Task: estimate the HSE06 result for interstitial Cl in ZB indium arsenide (with the pure elements as reservoirs) (remark: a lower state may be missing; not checked against measurements).
Answer: formation energy with Fermi level in mid gap 0.77 eV, most stable charge with Fermi level in mid gap 1 e and formation energy with Fermi level at valence band top (charge +1) 0.56 eV

Task: estimate the PBEsol on rescaled r2SCAN geometries result for a free-standing 0.46 nm thick (110) film of TiSi2 [Cmcm] (8 atomic layers, both faces Si-terminated and cut 0.40 Å above the next Si layer, 300 K, current along [1-10]) (remark: not checked against measurements).
Answer: ballistic conductance per width 4.05 G₀/nm, ballistic conductance per cross-sectional area 0.694 ×10¹⁵ S/m², ratio to the bulk's ballistic conductance per area 2.76 and ratio to the bulk's conductivity (at the same constant relaxation time) 2.46

Task: estimate the HSE06 on r2SCAN geometries result for a Zn atom (bonded to 6 O; 3.18 Å from the defect) at interstitial H (charge -1; as H on metal; nearest metals Ga at 1.7 Å, Zn at 1.7 Å, Zn at 2.8 Å, Ga at 3.1 Å and Zn at 3.2 Å) in amorphous InGaZnO4 (remark: such values missed their lab check; a learned potential made the glass; usually not the lowest form at this charge).
Answer: quadrupole coupling C_Q of ⁶⁷Zn 16.0 MHz

Task: estimate the r²SCAN result for an O atom (bonded to 2 In and 2 Zn at 1.95 to 2.14 Å) in amorphous In-Ga-Zn oxide (In:Ga:Zn = 1:1:2) (defect-free, quenched sample 1) (remark: such values missed their lab check; a learned potential made the glass).
Answer: quadrupole coupling C_Q of ¹⁷O -1.90 MHz and field-gradient asymmetry η 0.84

Q: What does r2SCAN+rVV10 give for hexafluoroacetylacetone (enol) adsorbed on hydroxylated bixbyite Y2O3(111), with 3.1 bridging OH per nm² (coverage 0.52 per nm², intact) (remark: at best metastable, as a reacted form is lower in r2SCAN+rVV10)?
A: The net Bader charge on the adsorbate is -0.42 e and the vacuum level shift on adsorption is 0.60 eV.

Task: estimate the LAK on r2SCAN geometries result for a Ga atom (bonded to 4 O at 1.80 to 1.86 Å) in amorphous Ga2O3 (defect-free, quenched sample 2) (remark: such values missed their lab check; a learned potential made the glass).
Answer: quadrupole coupling C_Q of ⁷¹Ga 11.3 MHz

Task: estimate the r2SCAN+rVV10 result for a Si atom (in H8NSi3; bonded to 3 H and N; one of 2 alike) of reacted trisilylamine (split into H8NSi3 (on Al and O) and H (on Al)) on bare α-Al2O3(0001) (coverage 0.73 per nm²) (remark: other products may be lower).
Answer: shortest bond length Si-H 1.47 Å, longest bond length Si-H 1.48 Å, bond length Si-N 1.77 Å and height above the adsorbate-free surface's top heavy atom 2.9 Å

Q: What does HSE06 give for a Ga vacancy in wurtzite gallium nitride (charge -1, spin 1, about Cs symmetry, nucleus: Ga with 4 N at 1.86 to 1.97 Å, 3.87 Å from the atom with the most spin)?
A: The quadrupole coupling eQVzz/h of ⁶⁹Ga is -27.4 MHz, the field-gradient asymmetry η is 0.01, the net spin on the atom (in its Voronoi cell) is -0.002 electrons, the net s spin on the atom (in its PAW sphere) is -0.001 electrons, the net p spin on the atom (in its PAW sphere) is -0.002 electrons and the net d spin on the atom (in its PAW sphere) is 0.001 electrons.

Task: estimate the r2SCAN + T-matrix and Boltzmann transport result for Pt replacing Ge in zincblende Ge0.5Si0.5 [F-43m, No. 216] (ordered model, neutral) (remark: this method missed its lab check; rough, as its electronic state depends on the k-points; the real, disordered material conducts heat much less well; rough, as an atom is too loosely held to be harmonic).
Answer: lattice thermal conductivity at 300 K (1e17 defects/cm³) 124 W/(m K), lattice thermal conductivity at 300 K (1e18 defects/cm³) 108 W/(m K), lattice thermal conductivity at 300 K (1e19 defects/cm³) 63.4 W/(m K), lattice thermal conductivity at 300 K (1e20 defects/cm³) 18.5 W/(m K) and lattice thermal conductivity at 300 K (1e21 defects/cm³) 3.18 W/(m K)

Q: What does rev-vdW-DF2 give for the reaction Rh(CH2CHCHCH2)(Cp)* + O* → Rh(Cp)* + CH2CHCHCH2O* on Rh(211) (remark: this method puts whole depositions too far uphill)?
A: The reaction energy (each species adsorbed separately) is -0.62 eV.

Task: estimate the a collision-limit estimate on CCSD(T)//PBE0-D3(BJ) with Lindemann falloff result for the gas-phase reaction CH3C(CH2)CCH → CH2CCCH + CH3 (remark: not checked against measurements).
Answer: log10 of an upper bound on the rate constant in s⁻¹ (300 °C, in 100 Pa of N2) -16.0

Task: estimate the r2SCAN+rVV10 result for the etch step (*Si)2(*SiCl)SiCl + H2O(g) → (*Si)2(*SiCl)Si(OH) + HCl(g) (H2O replacing Cl) on Cl/Si(100)-(2×1) with Cl-Si-Si-Cl dimers (1.18 nm² cell) (remark: this method missed its lab check on barriers).
Answer: activation barrier (from the adsorbed state) 0.84 eV, transition-state energy (relative to the separated reactants) 0.45 eV, reverse barrier (from the adsorbed products) 0.34 eV and overall barrier (largest rise from any state to a later one, desorption included) 0.84 eV